N diffusion along the coincidence interface between Rh (111) and the O-terminated (0001) face of α-quartz SiO2, 13:4 surface unit cells, twist angle 13.9°, in-plane strain in SiO2 of -1.5% and -1.5%
functional: RPBE
remark: the same calculation in r2SCAN missed its lab check; an idealized interface
energy of the substitutional N above the most stable state of N there: 0.21 eV

N diffusion in bulk fcc Ag
functional: DFT (PBEsol)
remark: the same calculation in r2SCAN missed its lab check
energy of the substitutional N above the most stable state of N there: 0.73 eV
energy of the interstitial N above the most stable state of N there: 0.00 eV

nitrogen diffusion along the Σ=13 (510)[001] symmetric tilt boundary of body-centred cubic Mo
functional: DFT (r2SCAN)
remark: this method missed its lab check
energy of the substitutional N above the most stable state of N there: 1.16 eV
energy of the interstitial N above the most stable state of N there: 0.00 eV

N diffusion along the Σ13 (320)[001] symmetric tilt grain boundary in fcc Cu
functional: RPBE
remark: the same calculation in r2SCAN missed its lab check
energy of the substitutional N above the most stable state of N there: 0.39 eV
energy of the interstitial N above the most stable state of N there: 0.00 eV

N diffusion along the Σ9 (114)[1-10] symmetric tilt grain boundary in bcc Ta
functional: RPBE
remark: the same calculation in r2SCAN missed its lab check
energy of the substitutional N above the most stable state of N there: 1.34 eV
energy of the interstitial N above the most stable state of N there: 0.00 eV